Calculated properties

formula  space group  system  method  result
La2Au  Pnma  (210) surface  r2SCAN  surface energy γ 0.9 J/m2
MgAl2SiN4  Pmn21  (110) surface  r2SCAN  r2SCAN E_ads(H2, molecular) -0.17 eV
ZnCN2 (zinc cyanamide)  I-42d  -  r2SCAN  calculated density 3.35 g cm⁻³; ΔE vs. competing phases -131 meV/atom; cohesive energy (E_coh) 4.81 eV/atom
CaBi2Te4  R-3m  -  r2SCAN  calculated density 6.44 g cm⁻³; ΔE vs. competing phases 22 meV/atom; cohesive energy (E_coh) 2.96 eV/atom